First-principles data

Within rev-vdW-DF2, ordered Sc2Se0.5Te2.5 (space group R-3m, No. 166) is found to have a mass density of 5.284 g/cc, an average distance from each atom to its closest neighbor of 2.853 Å, a lattice parameter along the a axis of 4.038 Å, a unit-cell parameter c of 59.87 Å and an average of the 6 shortest interatomic distances from the Sc site of 2.886 Å.
Nb5Si3 (space group P63/mcm) was studied in DFT (PBEsol), where its mass density equals 7.155 g/cc, its average distance from each atom to its closest neighbor equals 2.594 Å, its lattice parameter along the a axis equals 7.507 Å, its unit-cell parameter c equals 5.219 Å and its mean first-shell distance at the Nb site equals 2.928 Å. In experiments on it, the density is 7.05 g/cm³ (hexagonal, stabilized by carbon, nitrogen and boron) and a = 7.521, c = 5.238 Å (hexagonal, stabilized by carbon, nitrogen and boron).
SrIn2Se4 (space group Cccm, No. 66) was studied in DFT (r2SCAN), where its mass density equals 5.034 g/cc, its average distance from each atom to its closest neighbor equals 2.682 Å, its lattice parameter along the a axis equals 6.799 Å, its length of lattice vector b equals 11.03 Å, its unit-cell parameter c equals 11.14 Å and its average of the 4 shortest interatomic distances from the In site equals 2.617 Å.
Within DFT (PBE), Zr2TiS6 (space group P-3m1, No. 164) is found to have a mass density of 4.201 g/cc, an average distance from each atom to its closest neighbor of 2.528 Å, a lattice parameter along the a axis of 4.674 Å, a unit-cell parameter c of 8.831 Å and a mean first-shell distance at the S site of 2.898 Å.